PBEsol+D3 gives CsCl-type LaP (remark: doubtful) a mean Fermi velocity ⟨vF⟩ of 3.680 10⁵ m/s.
revTPSS gives rhombohedral SnBiPd (R3m, rhombohedral) (remark: doubtful) a mean Fermi velocity ⟨vF⟩ of 7.937 10⁵ m/s.
TASK gives tetragonal PdZrSc2 (P4/mmm, tetragonal) (-0.5% biaxial strain parallel to (001)) a mean Fermi velocity ⟨vF⟩ of 3.295 10⁵ m/s.
MVS gives MgGa3 (Pm-3m) (remark: doubtful) a mean Fermi velocity ⟨vF⟩ of 13.11 10⁵ m/s.
rev-vdW-DF2 predicts that L10 CuAu (P4/mmm, tetragonal) (remark: doubtful) has a mean Fermi velocity ⟨vF⟩ of 9.210 10⁵ m/s.
optPBE-vdW predicts that tetragonal Al2CaSb (P4/mmm, tetragonal) (in the CaIn2Sb lattice) (remark: doubtful) has a mean Fermi velocity ⟨vF⟩ of 6.673 10⁵ m/s.
DFT-PBEsol predicts that B11 AgTi (under uniaxial strain of +1.6% in the [110] direction) (remark: doubtful) has a mean Fermi velocity ⟨vF⟩ of 3.745 10⁵ m/s.
DFT (LDA) gives WCu2Zn (P4/mmm) (remark: doubtful) a mean Fermi velocity ⟨vF⟩ of 6.377 10⁵ m/s.
DFT (LDA) predicts that L12 Ni3Fe (Pm-3m) (remark: doubtful) has a mean Fermi velocity ⟨vF⟩ of 2.793 10⁵ m/s.
DFT (LDA) predicts that NiAs-type ZrTe (P6_3/mmc, hexagonal) (remark: doubtful) has a mean Fermi velocity ⟨vF⟩ of 3.104 10⁵ m/s.
rSCAN gives orthorhombic AlNi3 (Cmmm, orthorhombic) (remark: doubtful) a mean Fermi velocity ⟨vF⟩ of 2.485 10⁵ m/s.
DFT-HSE06 gives hexagonal NbS (P6_3/mmc, hexagonal) (wurtzite-type initial configuration) a mean Fermi velocity ⟨vF⟩ of 5.374 10⁵ m/s.